Computed values

With r2SCAN on HSE06 geometries, we obtain for an O_i-Vac_Ge pair in Ge (at the measured lattice, charge -1, spin 1/2, about Cs symmetry, nucleus: Ge with 4 Ge at 2.46 to 2.55 Å, 5.55 Å from the atom with the most spin) (remark: probably depends on the cell's size; sensitive to the k-mesh; the isotropic part lacks core polarization) a ⁷³Ge isotropic HF parameter a of -36.4 MHz and a ⁷³Ge axial hyperfine parameter b (defined by A∥ = a + 2b) of -2.50 MHz.
With ωB97M-V/SMD//B3LYP-D4, we obtain for the second transition state in the aqueous cleavage of the Si-O bond of SiF3-OH by OH⁻ (3 further explicit waters, etchant at 1 mol/L, associative path; at this point: Si-O forms) a WBI(Si–O_leaving) of 0.62, a q_IAO(central Si) of 1.97 e, an IAO-derived partial atomic charge on the O being displaced of -0.89 e and a WBI of the forming Si–O bond of 0.15.
Calculations on polar orthorhombic (Pca21) ZrO2 with Gd on 6.25% of the cation sites and compensating vacancies on 1.56% of the O sites ((001) film at -3% biaxial strain, one quasi-random Zr30Gd2O63 cell, uniform polarization reversal through the tetragonal structure) with DFT (PBEsol) (remark: not checked against measurements) yield an activation barrier for ferroelectric switching of 29.3 meV per formula unit, an energy of the switched state relative to the initial state, with the dopant sites unchanged of 21.1 meV per formula unit and a ferroelectric polarization Ps along c, half of the total reversal 2P_s of 54.8 μC cm⁻².
Calculations on Li2IrIn (F-43m) (r2SCAN structure) with PBEsol + Boltzmann transport with a constant mean free path (remark: not checked against measurements) yield a [ρ(B) − ρ(0)]/ρ(0) (orbital, B ⊥ J, mean of three axes, Bλ = 100 T nm) of 0.55 %, a [ρ(B) − ρ(0)]/ρ(0) (orbital, B ⊥ J, mean of three axes, Bλ = 1000 T nm) of 20 %, an orbital magnetoresistance with field parallel to current (average of three axes, B times mean free path = 100 T nm) of 0.24 % and an orbital magnetoresistance with field parallel to current (average of three axes, B times mean free path = 1000 T nm) of 5.4 %.
Calculations on the gas-phase dissociative electron attachment e⁻ + TeMeBr → TeBr⁻ + CH3 with ωB97M-V//ωB97X-D3(BJ) (remark: not checked against measurements) yield a thermochemical onset at 0 K of -0.15 eV.
Calculations on the H-N pair (interstitial H and interstitial N) in CuAl2 (I4/mcm, no. 140) (theta phase, supercell of 96 atoms when defect-free) with r2SCAN meta-GGA yield a d(H–N) in the lowest-energy structure found of 2.94 Å.
With r2SCAN+rVV10, we obtain for MeOH adsorbed on fluorinated bixbyite In2O3(111), with 3.4 bridging F per nm² (coverage 0.56 per nm², intact) a net QTAIM charge of the adsorbate of 0.05 e and a ΔE_vac on adsorption of -0.34 eV.
With r2SCAN ΔSCF on r2SCAN+rVV10 geometries, we obtain for a surface O atom (bonded to H and Si, and to Al of the adsorbate; donating an H bond to O; 0.5 Å below the adsorbate-free surface's top heavy atom) beside the adsorbed product of the step O-H* + AlCl3 → O-AlCl2* + HCl on am-SiO2 with a surface OH concentration of 4.1 per nm² (0.69 nm⁻² coverage) (remark: its lab check passed, but had no case like this; one small patch, and a learned potential made the glass; the surface is metastable, as it has a lower form; the product may have lower forms) an EB(O 1s) (adsorbate-free surface E_vac = 0, calibrated to one experimental line) of 539.61 eV, a ΔBE(O 1s) vs. the substrate peak of 1.40 eV, an initial-state component of the O 1s binding energy shift with respect to the substrate line of 1.13 eV and a final-state contribution to the O 1s core-level shift relative to the substrate peak of 0.27 eV.
With r2SCAN meta-GGA, we obtain for the Σ5 (210)[001] symmetric tilt grain boundary in fcc Al (loaded normal to the GB at 0 K, lateral dimensions fixed, 32-site bicrystal, minimum width 4.0 Å, GB spacing 15 Å, 450 eV cutoff, strain relative to the clean bicrystal length, tension positive) a σnn(ε = 16.5%) of 10.7 GPa and a σnn(ε = 17.25%) of 10.8 GPa.
Calculations on monoclinic (P21/c) Hf0.5Zr0.5O2 with Al on 6.25% of the cation sites and compensating vacancies on 1.56% of the O sites (clamped to the polar phase's (001) plane at +2% biaxial strain, in its own lowest orientation, one quasi-random Hf15Zr15Al2O63 cell) with DFT-LDA (remark: not checked against measurements) yield an energy referenced to the polar Pca21 film of -68.3 meV per formula unit.
With r2SCAN+rVV10, we obtain for adjacent W and S vacancies in a freestanding 2H-WS2 monolayer (remark: such values missed their lab check) a transition level ε(1+/0) measured from the VBM of -0.21 eV, a transition level ε(1+/0) measured down from the CBM of 2.19 eV, a (+1/0) charge transition level relative to the vacuum level of -6.17 eV, a transition level ε(0/1-) measured from the VBM of 1.24 eV, a transition level ε(0/1-) measured down from the CBM of 0.74 eV and a (0/-1) charge transition level relative to the vacuum level of -4.71 eV.
With r2SCAN meta-GGA, we obtain for Cl at the Σ5 (310)[001] symmetric tilt grain boundary in fcc Cu (substituting for Cu 1.5 Å from the boundary plane, one solute atom per 0.81 nm²) (remark: this method missed its lab check) a segregation energy relative to a substitutional site in bulk Cu (negative = favorable segregation) of -0.63 eV.
Calculations on an H atom (neighbours Ga at 1.68 Å (which has 3 O), Ga at 1.74 Å (3 O); nearest O at 2.66 and 2.72 Å) at an O vacancy holding one H (charge 0; as H on metal; the missing O was bonded to 3 Ga; nearest metals Ga at 1.9 Å, Ga at 1.9 Å, Ga at 2.0 Å, Ga at 3.3 Å and Ga at 3.3 Å) in amorphous multicomponent oxide with In, Ga and Zn cations in a mole ratio of 1:3:2 with LAK on r2SCAN geometries (remark: not checked against measurements; a learned potential made the glass; it may ionize in a larger cell; this form is never the stable one in HSE06) yield a ¹H Fermi contact hyperfine coupling of 24.7 MHz, a weakest principal hyperfine coupling to the hydrogen-1 nucleus of 11.9 MHz, a ¹H HFCC (intermediate-magnitude principal component) of 13.8 MHz and a principal hyperfine parameter Aii of ¹H (largest in magnitude) of 48.4 MHz.
Calculations on a polar o-phase (Pca21) Hf0.5Zr0.5O2 (001) film with 12 layers of metal ions and vacuum on both sides (polar axis: c, ordering: alternate Hf and Zr planes, adsorbates per 26 Å²: 1 OH⁻ on positive face, 1 H⁺ on negative face) with one-shot HSE06 on r2SCAN+rVV10 orbitals and geometries (remark: not checked against measurements; sensitive to the arrangement of H; the k-mesh can miss a band edge) yield an ionization energy at the positive polar face of 7.70 eV, an ionization energy (IE) at the face with negative polarization charge of 7.08 eV, an E_vac − E_CBM at the positive polar face of 2.54 eV, a P− surface electron affinity of 1.92 eV and a computed Eg (counting any surface states) of 5.17 eV.
With transition-state theory on optB88-vdW//r2SCAN+rVV10, we obtain for bis(ethylbenzene)molybdenum adsorbed on a full inhibitor layer of pyridine (bound by pyridine → C5H4N* + ½ H2; 4.7 per nm²), less one molecule per cell, on bare tungsten(110) (1.48 nm² slab cell, gas phase at 10 Pa) (remark: not checked against measurements; a structure isn't fully relaxed; with estimated vibrations) a log10(equilibrium coverage) of the molecularly adsorbed species at 250 °C, as a fraction of sites and with reactions neglected of -3.1.
With ωB97X-D3(BJ), we obtain for gaseous Ru(CO)3(OH2)⁺ (doublet, cation of: aquatricarbonylruthenium) a zero-point energy EZP of 1.362 eV.